First-principles data

r2SCAN gives a neutral potassium-site vacancy (V_{K}) in cubic K2NbRuO6 [Fm-3m, cubic] (30-atom cell, from the pure elements) a formation energy of 4.0 eV.